Calculated properties

| Compound | Symmetry | System | Method | Result | experiment |
|---|---|---|---|---|---|
| Nb₄C₃ | No. 166 | - | r2SCAN+rVV10, from the Fermi surface | average Drude plasma frequency 3.49 eV | - |
| PtHgCd₂ | No. 139 | - | r²SCAN | volumetric mass density 13.71 g cm⁻³; E_hull (compound itself excluded from the hull) 137 meV per atom; cohesive energy per atom 2.21 eV/atom; DOS at the Fermi level 0.31 per eV per atom | - |
| K₂AgIn₃Se₆ | No. 15 | - | r2SCAN+rVV10 | magnetic moment 0.00 μ_B/atom | - |
| antiperovskite Sc₃SnC | - | - | r2SCAN+rVV10 | heat of formation -0.92 eV/atom | - |
| UO₂Br₂ | No. 65 | - | r2SCAN+rVV10 | heat of formation -2.29 eV/atom | UO2Br2 (phase not stated): formation enthalpy = -2.399 eV/atom (298 K) |
| NiTi2S4 | Fd-3m | - | r²SCAN | computed band-gap energy 0.00 eV | - |
| LiZrIn₂ | No. 123 | - | GGA-PBEsol | ωln 13.2 meV; clean-limit London penetration depth 49 nm; coherence length ξ of the defect-free superconductor 826 nm; λ⟨ω²⟩ 132 meV² | - |
| BiSbS₂I₂ | No. 26 | - | r2SCAN+rVV10 | volumetric mass density 5.89 g cm⁻³; E_hull (compound itself excluded from the hull) 2 meV per atom; cohesive energy per atom 2.84 eV/atom | - |
| Y₂O₂(CO₃) | No. 63 | - | HSE | electronic part of the relative permittivity (εel) 3.31; lowest optical phonon frequency ω_opt(Γ) 58 cm^-1; highest phonon frequency at Γ with the non-analytical term correction 1623 cm^-1 | - |
| ScCo₂B₂ | No. 139 | - | GGA-PBE | heat of formation -0.62 eV/atom | - |
| CaGa₂Br₅Cl | No. 1 | - | HSE | computed band-gap energy 4.17 eV | - |
| Na3HTe | P63/mmc | - | r²SCAN | r2SCAN starting-point direct band gap 3.26 eV | - |
| Cs₂BiReO₆ | No. 15 | - | r²SCAN | computed direct band gap 1.77 eV | - |
| Sn₂SeS | No. 31 | - | HSE06+D3 | volume 24.1 A^3/atom | - |
| anorpiment (As₂S₃) | - | - | HSE | computed band-gap energy 2.64 eV | As2S3 (amorphous, glass): band gap = 2.5 eV |
| C14 HfAl2 | P63/mmc | - | r²SCAN | heat of formation -0.51 eV/atom | - |
| RuO₂ | No. 136 | wavelength: 633, thickness: 200 | GGA-PBEsol | minimum plasma energy over polarizations 3.63 eV; width of the transparency window above the lowest plasmon 0.00 eV; reflectance R at λ = 633 nm 68 %; localised surface plasmon Q factor (−ε1/ε2) for 633 nm light 1.79; lightness index L* 60; red–green coordinate a* 43 | - |
| LaScSb | No. 139 | - | r2SCAN+rVV10 | volumetric mass density 5.91 g cm⁻³; E_hull (compound itself excluded from the hull) -33 meV per atom; cohesive energy per atom 4.79 eV/atom | - |
| In₃AsSe₂I₂ | No. 44 | - | r2SCAN+rVV10 | magnetic moment 0.00 μ_B/atom | - |
| RbB2F7 | P1 | - | r2SCAN+rVV10 | heat of formation -3.18 eV/atom | - |
| Cs2S | P-3m1 | - | r2SCAN+rVV10 | static k value 7.6 | - |
| HfZrAu | No. 107 | - | GGA-PBEsol | smallest principal value of the phonon-limited resistivity tensor at 300 K 26.71 μΩ cm; maximum-to-minimum directional resistivity ratio 1.11; electron-phonon resistivity at 77 K in the Ziman approximation 6.31 μΩ cm; phonon-limited TCR at 300 K 0.34 % per K; Drude transport lifetime τtr at T = 300 K 12.4 fs; plasma frequency (PBEsol) 3.71 eV | - |
| Li₃PO₂S₂ | No. 14 | - | a fit to the RPA's screening (on r2SCAN's bands) | screening wave vector 1.29 Å⁻¹ | - |
| BaPb₂P₂ | No. 166 | - | r²SCAN | heat of formation -0.54 eV/atom | - |